{"compound": "(1 1 0)-oriented ScNbO4 surface", "space_group": "I41", "method": "r2SCAN", "IP [eV]": 7.75}
{"compound": "CaMg2", "space_group": "Fd-3m", "method": "PBEsol", "calculated density [g/cc]": 1.78, "total density of states (TDOS) at E_F [per eV per atom]": 0.69}
{"compound": "In3S4", "space_group": "Fd-3m", "method": "r2SCAN", "calculated density [g/cc]": 4.66, "E_coh [eV per atom]": 3.39, "total density of states (TDOS) at E_F [per eV per atom]": 0.319}
{"compound": "Er2BiThO4", "space_group": "P4/mmm", "method": "r2SCAN", "calculated density [g/cc]": 9.78, "E_hull (compound itself excluded from the hull) [meV atom⁻¹]": 28, "total density of states (TDOS) at E_F [per eV per atom]": 0.07}
{"compound": "(1 0 0)-oriented Ti5VC4 surface", "space_group": "C2/m", "method": "r2SCAN", "electron work function [eV]": 3.49}
{"compound": "Pb5TeS4", "space_group": "I4/m", "method": "HSE06", "computed band gap [eV]": 0.81}
{"compound": "YSc4O", "space_group": "Cmcm", "method": "r2SCAN+rVV10", "V/N [Å^3/atom]": 20.8}
{"compound": "SrCaNi2H6", "space_group": "Fm-3m", "method": "r2SCAN", "smallest eigenvalue of the plasma frequency tensor [eV]": 5.04, "E_p,mid/E_p,max of the three principal plasma energies": 1, "flat-surface absorptance averaged over the solar spectrum [%]": 43, "visible light transmittance of a film 200 nm thick [%]": 5, "quasi-static Q_LSPR (−ε_1/ε_2) at 555 nm": 0.00, "R at 555 nm [%]": 12}
{"compound": "D03 Cu3Al", "method": "isotropic Eliashberg theory in r2SCAN", "isotropic Eliashberg T_c [K]": 0.0}
{"compound": "MgAgAu14", "space_group": "P4/mmm", "method": "r2SCAN+rVV10", "shear modulus μ [GPa]": 25, "Young modulus [GPa]": 71}
{"compound": "Sr2LaGe3O9", "space_group": "P-3m1", "method": "r2SCAN+rVV10", "polarization-dependent reflectance difference (633 nm) [points]": 0, "average interband ε_2 from 800 to 2500 nm": 0.4, "average 700–1350 nm optical absorption per particle volume for a small spherical nanoparticle in water [μm² per μm³]": 42.7, "average 400–700 nm optical absorption per particle volume for a small spherical nanoparticle in water [μm² per μm³]": 1.9}
{"compound": "TiC2", "space_group": "C2/c", "method": "r2SCAN", "calculated density [g/cc]": 3.98, "E_hull (compound itself excluded from the hull) [meV atom⁻¹]": 689, "E_coh [eV per atom]": 6.60, "total density of states (TDOS) at E_F [per eV per atom]": 0.40}
{"compound": "CdSiP2", "space_group": "Pna21", "measured": "CdSiP2 (I-42d): formation enthalpy -108.8 kJ/mol, or -0.2819 eV/atom", "method": "r2SCAN", "ΔH_f [eV per atom]": -0.29}
{"compound": "B-type Gd2O3", "measured": "Gd2O3 (cubic, Ia-3): static permittivity 13.6 (bulk value)", "method": "r2SCAN, with HSE06's ε∞", "static dielectric constant": 24.5}
{"compound": "Cu2GaBS4", "space_group": "Pna21", "method": "r2SCAN", "shear modulus μ [GPa]": 51, "Young modulus [GPa]": 130}
{"compound": "MgNi2O4", "space_group": "I41/amd", "system": "start: HSE06", "method": "spin-polarised G0W0 from HSE06 (with r2SCAN+U's spin-orbit coupling added)", "QP band gap E_g (G0W0/HSE06, with SOC) [eV]": 2.21, "CBM spin splitting (G0W0+SOC, HSE06 starting point) [eV]": 0.61, "onset of unoccupied d states measured from E_C (G0W0+SOC, HSE06 starting point) [eV]": 0.00}
{"compound": "(10-11)-oriented RuB surface", "space_group": "P63/mmc", "method": "r2SCAN", "electron work function [eV]": 4.97}
{"compound": "Y3Au3Sb4", "space_group": "I-43d", "system": "temperature: 600, bands: hse06, carriers: holes, doping: 19", "method": "strained cells' stresses (r2SCAN+rVV10)", "longitudinal elastic modulus (AMSET input) [GPa]": 151}
{"compound": "GaN", "space_group": "P42/mnm", "method": "HSE06", "highest principal lattice thermal conductivity at 300 K from the Peierls–Boltzmann equation with the HSE06 hybrid functional [W m-1 K-1]": 202.07}
{"compound": "Pd2B", "space_group": "Fm-3m", "method": "r2SCAN", "ΔH_f [eV per atom]": -0.15}
{"compound": "CaAl2Si2-type BaCd2As2", "system": "temperature: 300, bands: hse06, doping: 19", "method": "Boltzmann transport with scattering in proportion to the density of states (r2SCAN's bands fitted to HSE06's, with spin-orbit coupling)", "n-type Seebeck coefficient S (10¹⁹ cm⁻³, 300 K, DOS-proportional scattering) [μV K⁻¹]": -26, "Seebeck coefficient α at n_h = 10¹⁹ cm⁻³ and T = 300 K with relaxation time τ ∝ 1/DOS [μV K⁻¹]": 92}
{"compound": "CsHgSb", "space_group": "C2/m", "method": "HSE06", "computed band gap [eV]": 0.85}
{"compound": "(1 1 -1)-oriented LaCuTeSe surface", "space_group": "P21/c", "method": "r2SCAN+rVV10", "surface energy per unit area [J m-2]": 0.60}
{"compound": "LiRhBi", "space_group": "P63/mmc", "method": "r2SCAN", "computed band gap [eV]": 0.00}
{"compound": "(1 0 0)-oriented Ga3N2O2F11 surface", "space_group": "C2/m", "method": "r2SCAN+rVV10", "surface energy per unit area [J m-2]": 0.14}
{"compound": "CaAl9Bi2Sb7Te", "space_group": "R3m", "system": "temperature: 300", "method": "r2SCAN", "maximum directional lattice thermal conductivity at 300 K from the Boltzmann transport equation with r2SCAN [W m-1 K-1]": 17.03, "average lattice thermal conductivity κ_L at 300 K without isotope scattering (Boltzmann transport equation, r2SCAN) [W m-1 K-1]": 13.21, "r2SCAN BTE 4ph share of heat-carrying phonon scattering at T = 300 K [%]": 25.3, "MFP below which phonons contribute 50% of κ_lat at 300 K (r²SCAN, BTE) [nm]": 78.1, "BTE-calculated LTC along the a axis at 300 K using r2SCAN [W m-1 K-1]": 17.03, "BTE-calculated b-direction phonon thermal conductivity κ_ph at 300 K in r2SCAN [W m-1 K-1]": 17.03}
{"compound": "(0 1 0)-oriented Na2Cd3HfO6 surface", "space_group": "Fddd", "method": "r2SCAN", "surface energy per unit area [J m-2]": 0.78}
{"compound": "Zr5Bi3S", "space_group": "P63/mcm", "method": "r2SCAN", "calculated density [g/cc]": 9.29, "E_hull (compound itself excluded from the hull) [meV atom⁻¹]": 8, "E_coh [eV per atom]": 5.01, "total density of states (TDOS) at E_F [per eV per atom]": 0.47}
{"compound": "TlSnF6", "space_group": "R-3", "method": "r2SCAN", "shear modulus μ [GPa]": 10, "Young modulus [GPa]": 24}
{"compound": "HgW2Se4", "space_group": "P-3m1", "method": "HSE06 with spin-orbit coupling", "computed band gap [eV]": 0.79}
{"compound": "Cs3KHf2O6", "space_group": "P63/mcm", "method": "DD-r2SCANH with spin-orbit coupling", "lowest direct band-to-band transition energy minus band gap in DD-r2SCANH [eV]": 0.34}
{"compound": "CuZn4O5", "space_group": "I-4", "method": "r2SCAN+U", "remark": "the magnetic order is undecided", "max. atomic moment [μB]": 0.69, "saturation magnetization [T]": 0.10, "energy by which FM order is favored over the best competing order [meV per magnetic atom]": 0.0}